DFT results

gas-phase dissociative ionization e⁻ + PH2(NMe2) → PH2 + NMe2⁺ (rearranged) + 2 e⁻
functional: ωB97M-V//ωB97X-D3(BJ)
remark: not checked against measurements
0 K thermochemical threshold energy: 8.58 eV